Calculated properties

compound, system, theory, remark, solution energy (taking up bixbyite In2O3 and giving off monoclinic HfO2) [eV per In], magnitude of the doping-induced change in the vacuum-level step [eV]
"free-standing HfO2 slab (parent phase: tetragonal P42/nmc, orientation: (101), cation layers: 6)", "indexed with a = 3.6 Å, b = 3.6 Å, c = 5.2 Å, clean slab, 2 Hf replaced by In in the middle layers, with 1 O vacancy, per 45 Å² cell", PBEsol on r2SCAN+rVV10 geometries, not checked against measurements; the doped film is only metastable, 0.910, 0.59